DFT results

Q: What does r²SCAN give for Na4CmO4 [C2/m, No. 12]?
A: The occupation number n_6d per Cm atom is 1.5, the occupied Cm 6d band center relative to the VBM is -2.84 eV, the occupation number n_5f per Cm atom is 6.9, the occupied Cm 5f band center relative to the VBM is -1.77 eV, the electron occupation of the 2p subshell per oxygen atom is 5.0 and the mean energy of the filled oxygen 2p states measured from the valence band edge is -2.17 eV.

Q: What does r²SCAN give for Sr2Cu4SbAs3 [P-4m2]?
A: The average Sr Bader charge is 1.42 e, the average Cu Bader charge is 0.01 e, the average Sb Bader charge is -0.23 e and the average As Bader charge is -0.88 e.

Task: estimate the r2SCAN+rVV10 result for C11H19N3O3 [P1, No. 1].
Answer: electron occupation of the 2p subshell per nitrogen atom 3.6 and mean energy of the filled nitrogen 2p states measured from the valence band edge -4.94 eV

Task: estimate the r²SCAN result for Ba3Pt2Sn7 [Cmmm].
Answer: electron occupation of the 5p subshell per barium atom 6.0, centre of gravity of the occupied Ba 5p states with respect to the Fermi energy -13.54 eV, electron occupation of the 5d subshell per platinum atom 9.1, centre of gravity of the occupied Pt 5d states with respect to the Fermi energy -3.39 eV, electron occupation of the 5s subshell per tin atom 1.6 and centre of gravity of the occupied Sn 5s states with respect to the Fermi energy -7.08 eV

Task: estimate the r²SCAN result for TmMoO4Br [P-1, No. 2].
Answer: bulk elastic modulus 61 GPa

Task: estimate the r2SCAN shifted to the HSE06 gap result for SrCuP2O7 [P2_1/c, No. 14].
Answer: long-wavelength refractive index 1.65, ε_∞ 2.71, RI at 589 nm 1.66, long-wavelength Δn 0.047, Δn at 589 nm 0.054 and V-number 56

Task: estimate the r²SCAN result for Mg8Pt2In [C2/m].
Answer: unscreened Drude plasma frequency ħω_p 5.09 eV, lowest of the three principal unscreened plasma energies 4.47 eV, lowest-energy plasmon 10.36 eV, negative of the ratio of the real to the imaginary part of the permittivity at 633 nm 1.2, solar absorptivity of the opaque material 22 % and visible light transmittance of a 10 nm film 23 %

Q: What does r²SCAN give for PdCu6Zn2 [Immm, No. 71]?
A: The d_NN(Cu–Cu) is 2.51 Å, the nearest-neighbour Cu–Zn distance is 2.57 Å and the nearest-neighbour Pd–Cu distance is 2.60 Å.

Q: What does r²SCAN give for Mg4Rh3Ag [R-3m, No. 166]?
A: The electron occupation of the 4d subshell per rhodium atom is 8.9, the centre of gravity of the occupied Rh 4d states with respect to the Fermi energy is -1.76 eV, the electron occupation of the 4d subshell per silver atom is 9.9 and the centre of gravity of the occupied Ag 4d states with respect to the Fermi energy is -5.39 eV.

Task: estimate the r²SCAN result for La4Mg5Sn6 [Cmc2_1, No. 36].
Answer: average atomic basin volume of lanthanum from Bader analysis 25.8 Å³, average atomic basin volume of magnesium from Bader analysis 8.3 Å³ and average atomic basin volume of tin from Bader analysis 48.1 Å³

Q: What does r2SCAN+rVV10 give for Cs4Hf3Se14 [C2/c, No. 15]?
A: The d_NN(Se–Se) is 2.39 Å, the nearest-neighbour Hf–Se distance is 2.55 Å and the nearest-neighbour Cs–Se distance is 3.52 Å.

Q: What does r²SCAN give for Mn2CoInN [P4/mmm, No. 123]?
A: The C_abs/V of a small sphere in water (400–700 nm) is 15 μm²/μm³ and the C_abs/V of a small sphere in water (700–1350 nm) is 5.1 μm²/μm³.

Q: What does r²SCAN give for FeNi5 [C2/m, No. 12]?
A: The plasma frequency ω_p is 6.12 eV, the Fermi velocity v_F (rms) is 4.41 ×10⁵ m/s, the figure of merit ρ_0λ is 8.19 ×10⁻¹⁶ Ω m², the lowest free-carrier plasma energy is 6.00 eV, the maximum plasma energy ħω_p is 6.21 eV and the figure of merit ρλ along the optimal transport axis is 7.72 ×10⁻¹⁶ Ω m².

Task: estimate the r²SCAN result for CePt2In [P6_3/mmc, No. 194].
Answer: electron occupation of the 5s subshell per indium atom 1.2, centre of gravity of the occupied In 5s states with respect to the Fermi energy -6.17 eV, electron occupation of the 5p subshell per indium atom 2.0 and centre of gravity of the occupied In 5p states with respect to the Fermi energy -3.31 eV

Q: What does HSE06 give for Zr2MoO6 [P-1, No. 2]?
A: The max abs(m) in Mo atomic spheres is 1.12 Bohr magnetons.

Task: estimate the r²SCAN result for Ac3Mn2PuN6 [C2/m].
Answer: N(E_F) including spin-orbit coupling 0.27 per eV per atom

Q: What does r2SCAN+rVV10 give for Rb2CdP2S6 [P2_1/c, No. 14]?
A: The electric field gradient V_zz at P is -0.88 ×10²¹ V/m² and the EFG asymmetry (P) is 0.14.

Q: What does r²SCAN give for D019 Mn3Ge?
A: The formation energy per atom is -0.12 eV atom⁻¹.

Task: estimate the r²SCAN result for Ta2Cr3Co [R-3m, No. 166].
Answer: ε′(633 nm) 2.3 and ε_2 at 633 nm 40

Q: What does r²SCAN give for C14 CaAl2 [P6_3/mmc, No. 194]?
A: The formation energy per atom is -0.35 eV atom⁻¹.
Experimentally, CaAl2 (Fd-3m) has a formation enthalpy of -100 kJ/mol, or -0.346 eV/atom.

Task: estimate the r²SCAN result for Zr2Ni3Ga [P6_3/mmc, No. 194].
Answer: average atomic basin volume of zirconium from Bader analysis 14.2 Å³, average atomic basin volume of nickel from Bader analysis 14.4 Å³ and average atomic basin volume of gallium from Bader analysis 14.8 Å³

Task: estimate the r²SCAN result for Cu2TiSb [P4/mmm, No. 123].
Answer: average atomic basin volume of copper from Bader analysis 14.2 Å³, average atomic basin volume of titanium from Bader analysis 10.7 Å³ and average atomic basin volume of antimony from Bader analysis 22.0 Å³

Task: estimate the r²SCAN result for Sr6Sn2Si [P-62m, No. 189].
Answer: C_abs/V of a small sphere in water (400–700 nm) 19 μm²/μm³ and C_abs/V of a small sphere in water (700–1350 nm) 2.2 μm²/μm³

Task: estimate the r²SCAN result for Cs2LiVO4 [Cmc2_1, No. 36].
Answer: effective mass of electrons along the crystallographic c axis 5.4 m_e, effective electron mass in the a direction 11 m_e and electron effective mass along the b axis 14 m_e

Q: What does r²SCAN give for Sc3AuZn2 [P4/mmm]?
A: The formation energy per atom is -0.57 eV atom⁻¹.

Task: estimate the r²SCAN result for LaMgNiAl [Cmc21].
Answer: C_abs/V of a small sphere in water (400–700 nm) 14 μm²/μm³ and C_abs/V of a small sphere in water (700–1350 nm) 4.9 μm²/μm³

Q: What does r2SCAN+rVV10 give for Ba3BiO [Pm-3m]?
A: The wavelength of the reflectance dip is 730 nm and the reflectivity at the dip is 4 %.

Q: What does r²SCAN give for MgMnZrS4 [Imma]?
A: The electron effective mass is 0.61 m_e.

Task: estimate the r2SCAN+rVV10 result for BaAgCmSe3 [Cmcm, No. 63].
Answer: maximum sphere-projected spin moment 6.75 Bohr magnetons and energy change from the most favourable altermagnetic order to the most favourable competing order -2.0 meV per magnetic atom

Q: What does r²SCAN give for Sc4NiRu [P4/mmm, No. 123]?
A: The average Sc Bader charge is 1.21 e, the average Ni Bader charge is -2.37 e and the average Ru Bader charge is -2.47 e.

Task: estimate the r²SCAN result for PbZrO3 [P4mm, No. 99].
Answer: electron occupation of the 2p subshell per oxygen atom 4.9 and mean energy of the filled oxygen 2p states measured from the valence band edge -2.16 eV

Task: estimate the r²SCAN result for Ba2Ni5Si4 [C2/m, No. 12].
Answer: single-crystal elastic constant C11 151 GPa, single-crystal elastic constant C12 15.6 GPa, single-crystal elastic constant C13 53.9 GPa, single-crystal elastic constant C22 170 GPa, single-crystal elastic constant C23 48.2 GPa and single-crystal elastic constant C33 108 GPa